Computed values

| Compound | Symmetry | Method | Remark | Result |
|---|---|---|---|---|
| MgCuP | F-43m, no. 216 | LDA | doubtful | average high-frequency dielectric constant 13.30; long-wavelength index of refraction (isotropic average) 3.647 |
| YMn3Al2Ga2O12 | C2/m, no. 12 | r²SCAN | not the ground state; doubtful | hole effective mass (harmonic mean over directions) 3.674 mₑ |